| compound | case | functional | Bader partial charge on the reacting Mo atom in the transition-state structure [e] | Bader partial charge on the reacting C atom in the transition-state structure [e] | Bader partial charge on the reacting H atom in the transition-state structure [e] |
|---|---|---|---|---|---|
| clean (110) surface of molybdenum | reaction RuCpEt(CO)2 → C9H9O2Ru* + H* (by C-H scission; RuCpEt(CO)2 = dicarbonyl(cyclopentadienyl)(ethyl)ruthenium), surface cell area 1.12 nm² | r2SCAN+rVV10 | 0.24 | -0.34 | -0.10 |